Simulation summary

compound  system  theory  remark  adsorption energy per H2O relative to the bare film (negative if favorable) [eV]
a free-standing (100) film of 6 cation layers cut from polar orthorhombic (Pca21) ZrO2  polar axis c, with 1 H2O taken up on each face per 26 Å² cell  r2SCAN on r2SCAN+rVV10 geometries  the same calculation in r2SCAN+rVV10 missed its lab check; the bare film is only metastable  -1.810